Simulation summary

Crystal	Space group	Functional	Remark	Result
ordered TiGe0.5Si0.5	P21/m	DFT (r2SCAN)	-	mean coefficient of linear thermal expansion at 100 K 4.2 ×10⁻⁶ K⁻¹; mean coefficient of linear thermal expansion at 200 K 7.8 ×10⁻⁶ K⁻¹; mean coefficient of linear thermal expansion at 300 K 9.1 ×10⁻⁶ K⁻¹; mean coefficient of linear thermal expansion at 400 K 9.6 ×10⁻⁶ K⁻¹; mean coefficient of linear thermal expansion at 500 K 9.9 ×10⁻⁶ K⁻¹; mean coefficient of linear thermal expansion at 700 K 10.2 ×10⁻⁶ K⁻¹
Zr2NiAs2	P63/mmc	r2SCAN + spin-orbit coupling	The undoped crystal's own electrons and holes change the coefficient by 10 μV/K or more up to 10²¹ per cm³ at 300 K, up to 10²¹ at 600 K and up to 10²¹ at 900 K, and the second set's often at heavier doping and lower temperature too. Those values, of which some even have their sign reversed, hang on the overlap, and on giving electrons and holes the same relaxation time. r2SCAN can close a real gap. HSE06 gives these bands no gap	intrinsic Seebeck coefficient along the a axis at 300 K -15 μV/K; intrinsic Seebeck coefficient along the a axis at 600 K -26 μV/K; intrinsic Seebeck coefficient along the a axis at 900 K -28 μV/K; undoped c-axis Seebeck coefficient at 300 K -20 μV/K; undoped c-axis Seebeck coefficient at 600 K -41 μV/K; undoped c-axis Seebeck coefficient at 900 K -55 μV/K